{"formula": "V2N", "sg": "P-31m", "case": "Rh migration by the vacancy mechanism, on V's site, paired with a vacancy of V", "xc": "optB86b-vdW on r2SCAN geometries", "remark": "not checked against measurements; activation energies built on it missed their lab check", "migration energy in the (001) plane [eV]": 2.69, "upper bound on the migration barrier for three-dimensional diffusion [eV]": 2.81, "highest transition-state energy among the impurity hops, referenced to the ground-state impurity–vacancy complex [eV]": 1.89}
{"formula": "Pd2Si", "sg": "P-62m", "case": "Zn migration by the interstitial mechanism", "xc": "r²SCAN", "remark": "not checked against measurements; a lower path may be missing", "migration energy in the (001) plane [eV]": 3.38, "upper bound on the migration barrier for three-dimensional diffusion [eV]": 3.47, "solution energy at the highest saddle point, relative to bulk Zn [eV]": 3.28}
{"formula": "HfC (hafnium carbide)", "sg": "No. 225", "case": "Sn diffusion via vacancies, substitutional on the Hf site, paired with V_Hf", "xc": "r²SCAN", "remark": "not checked against measurements; a lower resting form isn't counted; a lower path may be missing; activation energies built on it missed their lab check", "migration energy for three-dimensional diffusion [eV]": 5.60, "highest transition-state energy among the impurity hops, referenced to the ground-state impurity–vacancy complex [eV]": 2.16}
{"formula": "diffusion of the interstitial F along the (211) twin boundary in θ-CuAl2", "xc": "RPBE", "remark": "not checked against measurements", "ΔEm ([01-1]) [eV]": 1.28, "migration barrier in the plane, perpendicular to [01-1] [eV]": 1.28, "lowest-direction migration energy relative to bulk [eV]": 1.01, "migration barrier in the easiest direction minus the bulk's, plus the segregation energy [eV]": 0.63}
{"formula": "V2AlC (vanadium aluminum carbide)", "sg": "No. 194", "case": "diffusion of interstitial Pt", "xc": "RPBE on r2SCAN geometries", "remark": "not checked against measurements", "migration energy in the (001) plane [eV]": 0.30, "upper bound on the migration barrier for three-dimensional diffusion [eV]": 9.27, "solution energy at the highest saddle point, relative to bulk Pt [eV]": 1.85}
{"formula": "intermetallic Al3Sc", "sg": "No. 221", "case": "Bi diffusion via vacancies, substitutional on the Al site, paired with V_Al", "xc": "r²SCAN", "remark": "not checked against measurements; activation energies built on it missed their lab check", "migration energy for three-dimensional diffusion [eV]": 1.30, "highest transition-state energy among the impurity hops, referenced to the ground-state impurity–vacancy complex [eV]": 0.83}
{"formula": "monoclinic ZrO2", "sg": "P21/c", "case": "Hf migration by the interstitial mechanism, path: the lowest for long-range travel along one line, charge +2", "xc": "r²SCAN", "remark": "not checked against measurements", "migration energy ΔEm [eV]": 2.45}
{"formula": "diffusion of the interstitial N along the coincidence interface of tetragonal MoSi2(110) with Si-terminated 3C-SiC(111)", "case": "surface cell ratio 4:9, misorientation 0.1°, ε1 = -2% and ε2 = -2.3% in SiC", "xc": "GGA-PBEsol", "remark": "the same calculation in r2SCAN missed its lab check; an idealized interface", "ΔEm ([-111]) [eV]": 1.94, "migration barrier in the plane, perpendicular to [-111] [eV]": 2.51, "lowest-direction migration energy relative to bulk [eV]": 1.00, "migration barrier in the easiest direction minus the bulk's, plus the segregation energy [eV]": -3.17}
{"formula": "theta-TaN", "case": "V_Ta-mediated Co_Ta diffusion, path: the lowest for long-range travel within one plane", "xc": "RPBE", "remark": "not checked against measurements", "migration energy ΔEm [eV]": 2.71}
{"formula": "Ta4N5", "sg": "I4/m", "case": "W migration by the interstitial mechanism", "xc": "r²SCAN", "remark": "not checked against measurements", "migration barrier Em (∥ [001]) [eV]": 4.72, "upper bound on the migration barrier for three-dimensional diffusion [eV]": 4.74, "solution energy at the highest saddle point, relative to bulk W [eV]": 7.66}
{"formula": "NbB2", "sg": "P6/mmm", "case": "Ni migration by the interstitial mechanism", "xc": "PBEsol on r2SCAN geometries", "remark": "not checked against measurements", "migration energy in the (001) plane [eV]": 2.31, "migration energy for three-dimensional diffusion [eV]": 2.47, "solution energy at the highest saddle point, relative to bulk Ni [eV]": 6.99, "energy cost of the true interstitial over the most stable form, where it replaces a host atom on its site [eV]": 2.12, "interstitial migration energy Em along a path that never takes a substitutional site [eV]": 0.19}
{"formula": "diffusion of the Ir self-interstitial along the coincidence interface of IrAl(110) with O-terminated α-quartz SiO2(0001)", "case": "matched at 10:6 surface cells, rotated by 0°, SiO2 strained by 1.4% and -0.6%", "xc": "RPBE", "remark": "the same calculation in r2SCAN missed its lab check; an idealized interface; metastable, as the host can rebuild around the defect", "ΔEm ([001]) [eV]": 1.33, "ΔEm ([1-10]) [eV]": 1.04, "lowest-direction migration energy relative to bulk [eV]": 0.47, "migration barrier in the easiest direction minus the bulk's, plus the segregation energy [eV]": -4.99}
{"formula": "diffusion of the pair of substitutional Ru and a vacancy on Ni sites along the Σ5 (310)[001] symmetric tilt grain boundary in CsCl-type NiAl", "xc": "r²SCAN", "remark": "not checked against measurements; a lower path may exist", "ΔEm ([001]) [eV]": 2.68, "ΔEm ([1-30]) [eV]": 4.44, "lowest-direction migration energy relative to bulk [eV]": -0.85, "migration barrier in the easiest direction minus the bulk's, plus the segregation energy [eV]": -1.24}
{"formula": "Os", "sg": "P63/mmc", "case": "Pd migration by the vacancy mechanism, on Os's site, paired with a vacancy of Os", "xc": "r²SCAN", "remark": "not checked against measurements", "migration energy in the (001) plane [eV]": 3.19, "upper bound on the migration barrier for three-dimensional diffusion [eV]": 3.36, "highest transition-state energy among the impurity hops, referenced to the ground-state impurity–vacancy complex [eV]": 2.15, "impurity–vacancy binding energy (positive if attractive) [eV]": 0.39}
{"formula": "ZrC", "sg": "Fm-3m", "case": "Ir migration by the vacancy mechanism, on C's site, paired with a vacancy of C", "xc": "r²SCAN", "remark": "not checked against measurements; activation energies built on it missed their lab check", "migration energy for three-dimensional diffusion [eV]": 2.80, "highest transition-state energy among the impurity hops, referenced to the ground-state impurity–vacancy complex [eV]": 1.10}
{"formula": "c-BN", "case": "diffusion of interstitial Ar, path: the lowest for long-range travel, charge 0", "xc": "HSE", "remark": "not checked against measurements", "migration energy ΔEm [eV]": 1.19}
{"formula": "tetragonal GeO2", "case": "diffusion of interstitial Fe, path: the lowest for long-range travel along one line, charge +2", "xc": "GGA-PBEsol", "remark": "a change of spin could lower the barrier; not checked against measurements", "migration energy ΔEm [eV]": 1.02, "ΔVm (> 0 if the migration barrier rises under compression) [Å³]": 2.8}
{"formula": "intermetallic RhAl", "sg": "No. 221", "case": "Mo diffusion via vacancies, substitutional on the Rh site, paired with V_Rh", "xc": "PBEsol on r2SCAN geometries", "remark": "not checked against measurements; activation energies built on it missed their lab check", "migration energy for three-dimensional diffusion [eV]": 3.46, "highest transition-state energy among the impurity hops, referenced to the ground-state impurity–vacancy complex [eV]": 3.44}
{"formula": "TiTaN2 (titanium tantalum nitride)", "sg": "No. 141", "case": "diffusion of interstitial Nb, ordered alloy", "xc": "optB86b-vdW on r2SCAN geometries", "remark": "not checked against measurements", "migration energy for three-dimensional diffusion [eV]": 1.88, "solution energy at the highest saddle point, relative to bulk Nb [eV]": 10.12, "energy cost of the true interstitial over the most stable form, where it replaces a host atom on its site [eV]": 0.77, "interstitial migration energy Em along a path that never takes a substitutional site [eV]": 1.11}
{"formula": "HfN (hafnium nitride)", "sg": "No. 225", "case": "diffusion of interstitial Nb", "xc": "RPBE on r2SCAN geometries", "remark": "not checked against measurements", "migration energy for three-dimensional diffusion [eV]": 1.48, "solution energy at the highest saddle point, relative to bulk Nb [eV]": 12.09}
{"formula": "CaF2", "sg": "Fm-3m", "case": "Mg migration by the vacancy mechanism, path: the lowest for long-range travel, on Ca's site, paired with a vacancy of Ca, charge -2", "xc": "r²SCAN", "remark": "not checked against measurements", "migration energy ΔEm [eV]": 1.72, "ΔVm (> 0 if the migration barrier rises under compression) [Å³]": 12.0, "strain derivative of the migration barrier for biaxial strain in the (001) plane (tensile positive), minimum over orientations [meV/%]": -173, "highest slope of migration energy vs. tensile biaxial strain in the (001) plane among hop orientations [meV/%]": -1, "minimum strain derivative of the migration barrier over orientations, uniaxial stress along [110] (tensile strain positive) [meV/%]": -81, "maximum strain derivative of the migration barrier over orientations, uniaxial stress along [110] (tensile strain positive) [meV/%]": 81}
{"formula": "cubic Sc2O3", "case": "V_O-mediated F_O diffusion, path: the lowest for long-range travel, charge +1", "xc": "HSE", "remark": "not checked against measurements", "migration energy ΔEm [eV]": 2.27}
{"formula": "IrSi (iridium silicide)", "sg": "No. 62", "case": "Ni diffusion via vacancies, Ir sublattice, paired with V_Ir, lattice parameters b < a < c", "xc": "RPBE on r2SCAN geometries", "remark": "not checked against measurements; an upper bound; activation energies built on it missed their lab check", "migration barrier Em (∥ [010]) [eV]": 2.73, "upper bound on Em for in-plane migration in (100) [eV]": 2.73, "upper bound on the migration barrier for three-dimensional diffusion [eV]": 2.82, "highest transition-state energy among the impurity hops, referenced to the ground-state impurity–vacancy complex [eV]": 2.28}
{"formula": "TiSi (titanium silicide)", "sg": "No. 62", "case": "diffusion of interstitial Re, a > c > b", "xc": "optB86b-vdW on r2SCAN geometries", "remark": "not checked against measurements", "migration barrier Em (∥ [010]) [eV]": 1.07, "migration energy for three-dimensional diffusion [eV]": 1.52, "solution energy at the highest saddle point, relative to bulk Re [eV]": 6.00, "energy cost of the true interstitial over the most stable form, where it replaces a host atom on its site [eV]": 0.24, "interstitial migration energy Em along a path that never takes a substitutional site [eV]": 0.83}
{"formula": "diffusion of the interstitial C along the (131) twin boundary in C54 TiSi2", "case": "taking a as the shortest and c as the longest cell axis", "xc": "RPBE", "remark": "not checked against measurements", "ΔEm ([10-1]) [eV]": 1.97, "migration barrier in the plane, perpendicular to [10-1] [eV]": 2.19, "lowest-direction migration energy relative to bulk [eV]": 1.13, "migration barrier in the easiest direction minus the bulk's, plus the segregation energy [eV]": -0.13}
{"formula": "Mo3Si (molybdenum silicide)", "sg": "No. 223", "case": "Zr diffusion via vacancies, substitutional on the Mo site, paired with V_Mo", "xc": "RPBE on r2SCAN geometries", "remark": "not checked against measurements; activation energies built on it missed their lab check", "migration energy for three-dimensional diffusion [eV]": 3.41, "highest transition-state energy among the impurity hops, referenced to the ground-state impurity–vacancy complex [eV]": 3.32}
{"formula": "diffusion of the pair of substitutional P and a vacancy on Si sites along the Σ5 (310)[001] symmetric tilt grain boundary in fluorite CoSi2", "xc": "GGA-PBEsol", "remark": "not checked against measurements; a path might leave an antisite behind; a lower path may exist", "ΔEm ([001]) [eV]": 2.11, "lowest-direction migration energy relative to bulk [eV]": 0.23, "migration barrier in the easiest direction minus the bulk's, plus the segregation energy [eV]": -1.52}
{"formula": "MoP (molybdenum phosphide)", "sg": "No. 187", "case": "Ge diffusion via vacancies, substitutional on the Mo site, paired with V_Mo", "xc": "optB86b-vdW on r2SCAN geometries", "remark": "not checked against measurements; a structure wasn't relaxed in its final electronic state; an upper bound; activation energies built on it missed their lab check", "migration energy in the (001) plane [eV]": 3.80, "upper bound on the migration barrier for three-dimensional diffusion [eV]": 4.80, "highest transition-state energy among the impurity hops, referenced to the ground-state impurity–vacancy complex [eV]": 3.81}
{"formula": "NbSi2 (niobium silicide)", "sg": "No. 180", "case": "Ir diffusion via vacancies, substitutional on the Nb site, paired with V_Nb", "xc": "RPBE on r2SCAN geometries", "remark": "not checked against measurements; an upper bound; activation energies built on it missed their lab check", "migration barrier Em (∥ [010]) [eV]": 4.77, "upper bound on the migration barrier for three-dimensional diffusion [eV]": 4.90, "highest transition-state energy among the impurity hops, referenced to the ground-state impurity–vacancy complex [eV]": 4.07}
{"formula": "Ni3Si (nickel silicide)", "sg": "No. 221", "case": "diffusion of interstitial Ir", "xc": "optB86b-vdW on r2SCAN geometries", "remark": "not checked against measurements", "migration energy in the (100) plane [eV]": 1.20, "migration energy for three-dimensional diffusion [eV]": 1.33, "solution energy at the highest saddle point, relative to bulk Ir [eV]": 4.85}
{"formula": "diffusion of the interstitial B in bulk fluorite NiSi2", "xc": "GGA-PBEsol", "remark": "not checked against measurements; some host atoms leave their sites in the lowest form", "activation barrier for migration [eV]": 0.07}
{"formula": "Hf", "sg": "No. 194", "case": "Si diffusion via vacancies, substitutional on the Hf site, paired with V_Hf", "xc": "r²SCAN", "remark": "not checked against measurements", "migration energy in the (001) plane [eV]": 1.05, "upper bound on the migration barrier for three-dimensional diffusion [eV]": 1.23, "highest transition-state energy among the impurity hops, referenced to the ground-state impurity–vacancy complex [eV]": 1.05, "impurity–vacancy binding energy (positive if attractive) [eV]": 0.14}